DFT results

At the HSE06 level, T′-phase CuLa₂O₄ shows an E_form of -2.7 eV per atom. According to LAK, ScTaAu8 in P4/m has an E_form of -0.2 eV per atom.